Simulation summary

| Crystal | Space group | System | Method | Remark | Result | experiment |
|---|---|---|---|---|---|---|
| B2 ruthenium monosilicide | - | Pb substitutional on Ru, 1 of 16 replaced | r2SCAN meta-GGA | - | lattice constant a 2.954 angstrom; doped-site bond distance d$_{avg}$, averaged over the 8 nearest neighbours 2.725 angstrom; volume change per atom 4.243 % | - |
| Ir2Pt | P-3m1 | Ni substituting for Pt, 1 in 9 | HSE06 hybrid DFT | - | DOS near E$_{F}$ (about ±0.4 eV) 0.807 states/eV per atom | - |
| CaMnSb$_{2}$ | P4/nmm, no. 129 | - | TM | not the ground state; doubtful: it includes the strain energy of another functional's geometry | ΔH$_{f}$ -0.46 eV per atom | - |
| L10 NbIr | - | Mn substitutional on Nb, 1 of 16 replaced | DFT-LDA | - | DOS near E$_{F}$ (about ±0.4 eV) 0.762 states/eV per atom | - |
| Ag3AuS2 | Ibam | (010) surface, 12.7 Å film | DFT (PBEsol) | - | calculated electronic band gap 1.02 eV | - |
| Sc$_{5}$Ni$_{4}$Zn | P4/mmm, no. 123 | - | MACE-MPA-0 (machine-learned potential) | - | cell volume per atom 16.5 Å³ per atom | - |
| ordered Ga$_{0.5}$Al$_{0.5}$Te$_{0.25}$Se$_{0.25}$S$_{0.5}$ | Pm, no. 6 | - | r²SCAN+D3(BJ) | - | calculated electronic band gap 1.43 eV | - |
| Sc2Mo2C3 | C2/m | (001) surface, 5.2 Å film | TASK | - | workfunction 4.07 eV | - |
| ordered Ga$_{0.4}$Al$_{0.6}$P$_{0.6}$Sb$_{0.4}$ | Imm2, no. 44 | - | DFT (PBEsol) | - | longitudinal sound velocity v$_{l}$ (polycrystalline) 5.550 km s⁻¹; polycrystalline transverse sound velocity 3.150 km s⁻¹; elastic Debye temperature θ$_{D}$ 364.5 K | - |
| NbMoSe$_{4}$ | - | neutral missing Mo atom in a sheet, 36 atoms/cell | DFT (PBEsol) | - | DOS near E$_{F}$ (about ±0.4 eV) 0.547 states/eV per atom | - |
| NbRhCo$_{4}$ | F$\bar{4}$3m, no. 216 | neutral N interstitial, 24 atoms/cell | r2SCAN meta-GGA | - | DOS near E$_{F}$ (about ±0.4 eV) 0.900 states/eV per atom; spin polarisation near the Fermi level -52.18 %; net spin magnetisation per cell 27.04 Bohr magnetons; largest single-site spin moment (m$_{max}$) 1.905 Bohr magnetons | - |
| orthorhombic perovskite yttrium scandate | - | Re substitutional on Sc, 1 of 8 replaced | DFT (PBEsol) | - | energy of substitution 7.59 eV | - |
| VCo$_{2}$Pt | P4/mmm, no. 123 | neutral missing Co atom, 32 atoms/cell | r²SCAN+rVV10 | doubtful | DOS near E$_{F}$ (about ±0.4 eV) 0.720 states/eV per atom; spin polarisation near the Fermi level -74.25 %; net spin magnetisation per cell 6.098 Bohr magnetons; largest single-site spin moment (m$_{max}$) 1.672 Bohr magnetons | - |
| BaFeN3 | C2/m | (010) surface, 4.4 Å film | r2SCAN meta-GGA | - | ⟨d$_{NN}$⟩ 1.683 angstrom; film thickness (nucleus to nucleus) 2.108 angstrom; separation of the closest pair of atoms 1.172 angstrom | - |
| Sr2MnFeO6 | P4/mmm | neutral Sr vacancy, 40-atom cell | r2SCAN meta-GGA | - | average nearest-neighbor outward relaxation at the defect site 0.073 angstrom; largest displacement of a host atom 0.128 angstrom | - |
| HfAgCuIn | F-43m | (110) surface, 9.2 Å film | optB88-vdW | - | workfunction 4.74 eV | - |
| Ag$_{2}$In$_{4}$BiSbTe$_{4}$ | C222, no. 21 | - | BEEF-vdW | - | bulk modulus K 31 GPa | - |
| La$_{2}$CoCuO$_{6}$ | R$\bar{3}$, no. 148 | neutral O self-interstitial, 40 atoms/cell | r2SCAN meta-GGA | doubtful: the cells may be in different spin or electronic states, so their differences needn't come from the stated change | DOS near E$_{F}$ (about ±0.4 eV) 0.194 states/eV per atom; spin polarisation near the Fermi level 5.30 %; net spin magnetisation per cell 4 Bohr magnetons; largest single-site spin moment (m$_{max}$) 2.636 Bohr magnetons | - |
| MnCoPt$_{2}$Ni$_{2}$ | P2/m, no. 10 | (001) surface, 12.7 Å thick film | DFT (PBEsol) | - | workfunction 5.12 eV | - |
| Zr$_{3}$PdNiCuAl$_{3}$ | P$\bar{6}$, no. 174 | neutral missing Zr atom, 27 atoms/cell | HSE06 hybrid DFT | - | DOS near E$_{F}$ (about ±0.4 eV) 0.501 states/eV per atom | - |
| ordered In$_{0.6}$Ga$_{0.4}$Sb | I$\bar{4}$m2, no. 119 | - | r2SCAN meta-GGA | - | calculated electronic band gap 0.00 eV | - |
| CdZn2O3 | P21 | neutral Zn vacancy (site 1 of 2), 24-atom cell, from the pure elements | DFT (PBEsol) | - | formation energy 5.53 eV | - |
| Mg$_{2}$Zr$_{2}$Ti | I4/mmm, no. 139 | (110) surface, 4.3 Å thick film | DFT (PBEsol) | - | calculated electronic band gap 0.00 eV | - |
| CuIn5Se8 | C2 | - | HSE06 hybrid DFT | - | calculated largest spacing between adjacent energy levels near the Fermi level 1.028 eV; calculated gap between the highest occupied and lowest unoccupied levels 1.028 eV | CuIn5Se8 (phase not stated): optical gap 1.32 eV (ordered vacancy compound) |